Calculated properties

crystal & symmetry & system & method & remark & result & expt. \\
\hline
As2Rb5Sb2 & C2/m & - & r2SCAN & - & spin polarisation of the current, negative for the minority spin 0.00 %; lowest plasma frequency of any direction 0.28 eV; highest plasma frequency of any direction 1.71 eV; resistivity times mean free path 115.3 10⁻¹⁶ Ω m²; resistivity times mean free path, along the best axis 44.4 10⁻¹⁶ Ω m²; root-mean-square Fermi velocity 2.57 10⁵ m/s & - \\
P6S18Zn4 & C2/m & - & AMSET without the carriers' screening of phonons (r2SCAN's bands fitted to HSE06's, with spin-orbit coupling) & - & share of polar phonons in the pure crystal's scattering of holes at 900 K 94 %; ratio of the best axis's peak power factor with holes at 900 K by AMSET to the worst axis's at that doping 9.7; peak power factor with holes at 900 K by AMSET along the best axis 4.1 μW/(cm K²); conductivity with 10¹⁹ holes per cm³ at 900 K by AMSET 2 S/cm; mobility with 10¹⁹ holes per cm³ at 900 K by AMSET 1 cm²/(V s) & - \\
double perovskite Ba2MoNiO6 & - & - & r2SCAN+rVV10 & - & density 6.77 g/cm³; energy above competing phases -36 meV/atom; cohesive energy 5.83 eV/atom & - \\
ZrOTe & P4/nmm & - & DD-RSH-CAM with spin-orbit coupling & - & computed band gap 1.2 eV & - \\
BaO2Tl2 & R-3m & - & HSE06 & - & computed band gap 2.4 eV & - \\
Cu6GdIO8 & Fm-3m & - & r2SCAN+U & without scattering by electrons or spins; metallic, and in good metals electrons carry most of the heat; the lattice part leaves out scattering by electrons, so may be too high & lattice thermal conductivity along a at 300 K by the Boltzmann equation in r2SCAN+U 11.24 W/(m K); lattice thermal conductivity along b at 300 K by the Boltzmann equation in r2SCAN+U 11.24 W/(m K); lattice thermal conductivity along c at 300 K by the Boltzmann equation in r2SCAN+U 11.24 W/(m K); lattice thermal conductivity in its best direction at 300 K by the Boltzmann equation in r2SCAN+U 11.24 W/(m K); mean lattice thermal conductivity with one isotope of each element at 300 K by the Boltzmann equation in r2SCAN+U 11.39 W/(m K) & - \\
BaCaO6Zr2 & Imm2 & - & r2SCAN & - & energy of formation -3.6 eV/atom & - \\
ordered Hf0.5Ti0.5N & P4/mmm & - & Ziman's formula (on r2SCAN's electron-phonon coupling, with PBEsol's spin-orbit correction) & - & rise of the phonon-limited resistivity with temperature at 300 K in r2SCAN, with any correction for spin-orbit coupling 0.392 % per K & - \\
Bi24O41Sb2 & P222 & (1 0 0) facet & r2SCAN & - & surface energy 0.7 J/m2 & - \\
CuTe2Y & P3m1 & - & r2SCAN+rVV10 & - & shear modulus 27 GPa; Young's modulus 69 GPa & - \\
Co7Ge6Sc4 & Im-3m & - & r2SCAN & - & net moment 0.0 μB/atom & - \\
N5Sc4Ti & R-3m & - & r2SCAN & - & computed band gap 0.0 eV & - \\
Au3La3Sb4 & I-43d & - & AMSET without the carriers' screening of phonons (r2SCAN's bands fitted to HSE06's, with spin-orbit coupling) & - & mobility of electrons at 600 K by AMSET 188 cm²/(V s); peak power factor with electrons at 600 K by AMSET 68.5 μW/(cm K²); Seebeck coefficient with 10¹⁹ electrons per cm³ at 600 K by AMSET -326 μV/K; peak figure of merit with electrons at 600 K for an assumed lattice 1.31; mobility of electrons at 600 K by AMSET along the second-best axis 188 cm²/(V s); rate at which polar phonons scatter electrons in the pure crystal at 600 K 26.3 per ps & - \\
GeTe & Cmcm & - & r2SCAN+D4 & without scattering by electrons & lattice thermal conductivity along a at 300 K by the Boltzmann equation in r2SCAN 5.85 W/(m K); lattice thermal conductivity along b at 300 K by the Boltzmann equation in r2SCAN 0.77 W/(m K); lattice thermal conductivity along c at 300 K by the Boltzmann equation in r2SCAN 6.10 W/(m K); mean lattice thermal conductivity with one isotope of each element at 300 K by the Boltzmann equation in r2SCAN 4.35 W/(m K); lattice thermal conductivity in its best direction at 300 K by the Boltzmann equation in r2SCAN 6.10 W/(m K) & GeTe (R3m): thermal conductivity 8 W/(m K) (300 K), thermal conductivity 2.04 W/(m K) (lattice part) \\
S3SnTl2 & Cmcm & - & HSE06 & - & computed band gap 1.7 eV & S3SnTl2 (C2/m): band gap 1.44 eV (indirect) \\
Tm5S7 & C2/m & - & r2SCAN+rVV10 & - & contrast of the reflectance between polarisations at 633 nm 7 points; mean ε2 of the transitions between bands from 800 to 2500 nm 3.3; mean absorption of a small sphere in water from 700 to 1350 nm 11.2 μm² per μm³; mean absorption of a small sphere in water from 400 to 700 nm 3.0 μm² per μm³ & - \\
BaGe2P2 & P42mc & - & HSE06 & - & computed band gap 1.2 eV & - \\
HfO4V & C2/m & - & r2SCAN+U & - & volume 13 Å³/atom & - \\
Nb2O8Sr3 & R-3m & - & HSE06 & - & computed least direct gap 5.89 eV; density 4.67 g/cm³; energy above competing phases 50 meV/atom & - \\
C2FeO6Zn & R-3 & start: HSE06 & spin-polarised G0W0@HSE06 & - & margin from the conduction edge up to the lowest empty d level by G0W0 from HSE06 0.29 eV & - \\
Al2GeTe & I-42d & - & r2SCAN & - & lattice thermal conductivity in its best direction at 300 K by the Boltzmann equation in r2SCAN 22.91 W/(m K); rise in the lattice thermal conductivity in r2SCAN at 300 K with one isotope of each element 5.51 % & - \\
orthorhombic inverse perovskite OSiSr3 & - & - & r2SCAN & - & shear modulus 36 GPa; Young's modulus 87 GPa & - \\
Cd4OF6 & P42/nmc & - & r2SCAN & - & lattice thermal conductivity along a at 300 K by the Boltzmann equation in r2SCAN 3.23 W/(m K); lattice thermal conductivity along b at 300 K by the Boltzmann equation in r2SCAN 3.23 W/(m K); lattice thermal conductivity along c at 300 K by the Boltzmann equation in r2SCAN 3.13 W/(m K); free path beyond which half of the heat is carried at 300 K by the Boltzmann equation in r2SCAN 30.6 nm; mean lattice thermal conductivity with one isotope of each element at 300 K by the Boltzmann equation in r2SCAN 3.22 W/(m K); share of the heat-carrying phonons' scattering that is by four-phonon collisions at 300 K by the Boltzmann equation in r2SCAN 10.1 % & - \\
Mg2O5Te & C2/c & - & MPB, on r2SCAN with the gap of HSE06 & - & shortest wavelength at which a waveguide's dispersion is anomalous 622 nm & - \\